tetragonal GaAl2Sb3 (No. 119), under 1.5 GPa pressure by DFT-HSE06 → calculated lowest direct bandgap 1.458 eV